DFT results

wet-etch reaction in which aqueous HF2⁻ breaks the Si-Si bond of silicon modeled as a Si(OH)3-SiF3 cluster, with 3 extra explicit water molecules and 1 M etchant, via an associative route / ωB97M-V/C-PCM//B3LYP-D4 (remark: this method missed its lab check) / product-complex free energy at 25 °C, referenced to the free reactants -117.0 kJ/mol
aqueous Si–H bond cleavage in Si(OH)3-H by H2O with the assistance of NH3, with 3 extra explicit water molecules and 1 M etchant, via an associative route / PBE0-D3(BJ)/SMD//B3LYP-D4 (remark: this method missed its lab check) / product-complex free energy at 25 °C, referenced to the free reactants -57.2 kJ/mol
Si–N bond cleavage in the silicon nitride cluster model Si(NHSiH3)2(NH2)-NHSiH3 by two HF molecules in aqueous solution, associative mechanism, 3 additional explicit waters, preformed etchant complex at 1 mol/L / LC-ωPBE-D3(BJ)/SMD//B3LYP-D4 (remark: this method missed its lab check) / product-complex free energy at 25 °C, referenced to the free reactants -85.8 kJ/mol
Ga(OH)2(H2O)–AsH2 + H3O⁺(aq) (Ga–As acid hydrolysis, GaAs cluster model), hydrolysis, 1 extra explicit water, 1 M etchant / r2SCAN-D4/SMD//B3LYP-D4 (remark: this method missed its lab check; includes the metal's uptake of water; the metal may hold too few waters; with so few waters the separated reactants lie too high, so the etchant seems too reactive) / product-complex free energy at 25 °C, referenced to the free reactants -3.9 kJ/mol